Calculated properties

* ScYAl2O6 (Imm2): r2SCAN atomic volume 9.8 Å³ per atom